r2SCAN run on La3Cu4Al4 (I-43m) finished: density of states at the Fermi level = 0.58 per eV per atom